Simulation summary

We ran transition-state theory on optB88-vdW//r2SCAN+rVV10 on the reaction O-H* + Hf(NMe2)4 → O-Hf(NMe2)3* + HNMe2 (Hf(NMe2)4 = tetrakis(dimethylamido)hafnium) at a full inhibitor layer of (dimethylamino)dimethyl(octyl)silane (bound by SiMe2(nOct)(NMe2) + H* → SiC10H23* + C2H7N; 2.8 per nm²), less one molecule per cell, on amorphous SiO2 with 4.1×10¹⁴ OH/cm² (1.45 nm² surface unit cell, gas-phase pressure of 10 Pa) (remark: not checked against measurements; one patch of a glass that a learned potential made; the reference layer relaxed to a lower form; the slab has a lower form; with estimated vibrations) and found that its common logarithm of the net per-site reaction rate in s⁻¹ at 150 °C, competition from other reactions ignored is -1.0, its common logarithm of the net per-site reaction rate in s⁻¹ at 250 °C, competition from other reactions ignored is -2.1 and its common logarithm of the net per-site reaction rate in s⁻¹ at 350 °C, competition from other reactions ignored is -2.7.

When the reaction [C4H7O]* + Mo(cht)(CO)3 → [C4H7O]Mo(cht)(CO)2* + CO (Mo(cht)(CO)3 = tricarbonyl(cycloheptatriene)molybdenum) at a full inhibitor layer of butanal (bound by butanal → C4H7O* + ½ H2; 4.0 per nm²), less one molecule per cell, on bare (110) face of tungsten (1.48 nm² surface unit cell, gas-phase pressure of 10 Pa) is calculated with transition-state theory on optB88-vdW//r2SCAN+rVV10 (remark: not checked against measurements; a spectator ligand has slipped on or left its metal; an unconfirmed saddle; the separated products may be too high; with estimated vibrations), the common logarithm of the net per-site reaction rate in s⁻¹ at 150 °C, competition from other reactions ignored is -8.8, the common logarithm of the net per-site reaction rate in s⁻¹ at 250 °C, competition from other reactions ignored is -4.6 and the common logarithm of the net per-site reaction rate in s⁻¹ at 350 °C, competition from other reactions ignored is -1.8.

We ran transition-state theory on r2SCAN+rVV10 on the reaction C2H5* + H2O → C2H6O + H* at a full inhibitor layer of iodoethane (bound by EtI → C2H5* + I*; 1.7 per nm²) on amorphous HfO2 with 6.7 OH per nm² (1.19 nm² cell, gas at 10 Pa) (remark: this method missed its lab check on layers' densities and losses; one patch of a glass that a learned potential made; other bonds change too) and found that its common logarithm of the net per-site reaction rate in s⁻¹ at 150 °C, competition from other reactions ignored is -13.0, its common logarithm of the net per-site reaction rate in s⁻¹ at 250 °C, competition from other reactions ignored is -10.4, its common logarithm of the net per-site reaction rate in s⁻¹ at 350 °C, competition from other reactions ignored is -8.6 and its common logarithm of the net per-site reaction rate in s⁻¹ at 450 °C, competition from other reactions ignored is -7.2.

We ran transition-state theory on optB88-vdW//r2SCAN+rVV10 on the reaction Ru(tmm)(CO)3 → Ru(tmm)(CO)2* + CO* (Ru(tmm)(CO)3 = tricarbonyl(trimethylenemethane)ruthenium) at a full inhibitor layer of imidazole (bound by imidazole → C3H3N2* + ½ H2; 4.4 per nm²), less one molecule per cell, on bare (0001) face of ruthenium (1.57 nm² surface unit cell, gas-phase pressure of 10 Pa) (remark: not checked against measurements; from a constrained structure, not a true saddle; the inhibitors move aside, over an unknown barrier; the product can fall back, so it assumes a further step that takes 1 s; the top may be a constrained point on the way into the layer; with estimated vibrations) and found that its common logarithm of the net per-site reaction rate in s⁻¹ at 150 °C, competition from other reactions ignored is -9.2, its common logarithm of the net per-site reaction rate in s⁻¹ at 250 °C, competition from other reactions ignored is -10.2 and its common logarithm of the net per-site reaction rate in s⁻¹ at 350 °C, competition from other reactions ignored is -10.8.

We ran transition-state theory on rev-vdW-DF2//r2SCAN+rVV10 on the reaction [C6H6N]* + AlEt3 → Et* + [C6H6N]AlEt2 (AlEt3 = triethylaluminium) at a full inhibitor layer of aniline (bound by aniline → C6H6N* + ½ H2; 5.4 per nm²), less one molecule per cell, on bare Cu(111) (1.48 nm² cell, gas at 10 Pa) (remark: not checked against measurements; a lower path may exist; from a constrained structure, not a true saddle; the final products' energy is unknown; with estimated vibrations) and found that its common logarithm of the net per-site reaction rate in s⁻¹ at 150 °C, competition from other reactions ignored is -26.3, its common logarithm of the net per-site reaction rate in s⁻¹ at 250 °C, competition from other reactions ignored is -21.6 and its common logarithm of the net per-site reaction rate in s⁻¹ at 350 °C, competition from other reactions ignored is -18.4.

We ran transition-state theory on r2SCAN+rVV10 on the reaction Si2Cl6 → SiCl3* + SiCl3* at a full inhibitor layer of butanethiol (bound by BuSH → C4H9S* + ½ H2; 5.6 per nm²), less one molecule per cell, on clean TiN(100) (1.78 nm² surface unit cell, gas-phase pressure of 10 Pa) (remark: not checked against measurements; from a constrained structure, not a true saddle; the final products' energy is unknown; the reference layer relaxed to a lower form; with estimated vibrations) and found that its common logarithm of the net per-site reaction rate in s⁻¹ at 250 °C, competition from other reactions ignored is -31.5, its common logarithm of the net per-site reaction rate in s⁻¹ at 400 °C, competition from other reactions ignored is -24.8 and its common logarithm of the net per-site reaction rate in s⁻¹ at 550 °C, competition from other reactions ignored is -20.5.